Computed values

Crystal, Space group, System, Theory, Remark, Result
LiCa₂AlSe₄, I4̄, -, GGA-PBEsol, -, Debye temperature derived from elastic moduli 145.0 K
Ni₃PtCu₃, R3m, -, SevenNet-l3i5 (machine-learned potential), -, formation energy from the elements 0.1 eV atom⁻¹
Te, P2₁, -, PBEsol+D3, doubtful: it includes the strain energy of another functional's geometry, relative energy vs. the P41 polymorph 29.52 meV/atom
YMn₂SnSi, I4mm, uniaxial strain ∥ [110]: +1%, PBEsol+DMFT, -, max. long-lived d moment (PM state) 2.348 Bohr magnetons; largest instantaneous d-electron local moment 2.864 Bohr magnetons
ScPd2Ni, P4/mmm, no spin, r²SCAN, doubtful: it includes the strain energy of another functional's geometry, total energy relative to the FM-initialised calculation 17.31 meV per Ni atom
TaMoCN, P3m1, (0001) plane strained biaxially by +1%, r²SCAN, -, theoretical band gap 0.0 eV
Al6Te2Se3S, P3m1, -, r2SCAN+D3(BJ), -, harmonic average of the effective mass of holes over crystal directions 0.342 m_0; shear modulus (VRH average) 18.08 GPa; VRH-averaged elastic modulus E 44.96 GPa; C11 95.16 GPa; C12 24.78 GPa
LuGeNO2, Imma, -, HSE, -, theoretical minimum direct band gap 2.900 eV; harmonic average of the effective mass of holes over crystal directions 0.702 m_0
C₆H₂Br₂N₂O, P2₁2₁2₁, at 4 GPa, r2SCAN+rVV10, -, theoretical minimum direct band gap 1.975 eV
Mn₃Si₂Te₆, P3̄1c, at 6 GPa, LDA, not the ground state, net magnetization 0.8 μB/atom
FeCoPd₆, P4/mmm, at 10 GPa, PBEsol+DMFT, -, max. long-lived d moment (PM state) 2.961 Bohr magnetons; largest instantaneous d-electron local moment 3.083 Bohr magnetons
InSe, C2/m, uniaxial strain ∥ [100]: +1%, HSE06+D3, -, V/N 28 A^3/atom
C₁₈H₁₀F₃NO₆S₄, P1̄, at 1 GPa, optPBE-vdW, doubtful, harmonic average of the effective mass of holes over crystal directions 6.870 m_0
ZrP₂O₆F₂, P3̄m1, -, HSE06+D3(BJ), -, V/N 13 A^3/atom
TbPd₄Au, F4̄3m, -, SevenNet-0 (machine-learned potential), -, V/N 18 A^3/atom
zinc-blende InSb, F4̄3m, (110) plane strained biaxially by +0.8%, TPSS, -, elastic strain energy 0.646 meV/atom; mean in-plane normal stress in the tension-positive convention 0.583 GPa
TaPdNi₂, P4/mmm, fixed TaFeNi₂ cell, PBEsol+DMFT, -, max. long-lived d moment (PM state) 0.090 Bohr magnetons; largest instantaneous d-electron local moment 1.012 Bohr magnetons; mass enhancement m*/m 1.120
V₄Mo₃Ru₂, P3̄m1, -, PET-OMAD-S (machine-learned potential), -, formation energy from the elements -0.2 eV atom⁻¹
Y₆AsP₄Bi, C2/m, -, MGGAC, -, mean density of states in a window of roughly ±0.4 eV centred on E_F 0.078 states/eV per atom
CoSn₄, P4/nbm, (001) plane strained biaxially by +1%, HISS, "doubtful: the cells may differ in a second way, such as a distortion that only some of them made, so their differences needn't come from the stated change", V/N 22 A^3/atom
MoCrSb4, Cm, "+2.4% biaxial strain in the (001) plane, other dimensions held", GGA-PBEsol, -, net magnetization 0.0 μB/atom
Ag5Cu3, P2/m, -0.8% biaxial strain in the (001) plane, GGA-PBEsol, -, mean density of states in a window of roughly ±0.2 eV centred on E_F 0.294 states/eV per atom; elastic strain energy 1.087 meV/atom; mean in-plane normal stress in the tension-positive convention -1.259 GPa
RbPrSe₂, R3̄m, at 2 GPa, r²SCAN, -, net magnetization 0.5 μB/atom
Ti₅Ge, P6̄2m, -, GGA-PBEsol, -, V/N 16 A^3/atom
Ca₄RhAg₃, R3̄m, -, LAK, doubtful: it includes the strain energy of another functional's geometry, formation energy from the elements -0.3 eV atom⁻¹
CoSnO₃, R3̄, uniaxial strain ∥ [0001]: -3%, PBEsol+DMFT, -, max. long-lived d moment (PM state) 2.884 Bohr magnetons; largest instantaneous d-electron local moment 2.906 Bohr magnetons
In2Sn, Fm-3m, -, r²SCAN, "doubtful: differences from other cells or methods may come from unequal k-meshes, smearings or other settings; without LO-TO splitting", highest-frequency Γ mode without LO–TO splitting 103 cm^-1
W₃BC₃, Imm2, -, HSE, -, V/N 10 A^3/atom
Sr₂CdBi₂, Cmc2₁, -, GGA-PBEsol, -, V/N 34 A^3/atom
SrO2, I4/mmm, -, DD-RSH-CAM, -, theoretical minimum direct band gap 6.638 eV
Mn₄VPtC₂, Immm, -, MACE-MPA-0 (machine-learned potential), doubtful: it relaxed to a cell whose proportions differ from the given one's by over 8%, V/N 10 A^3/atom
V₃FeN, Cmcm, -, r²SCAN, -, formation energy from the elements -0.6 eV atom⁻¹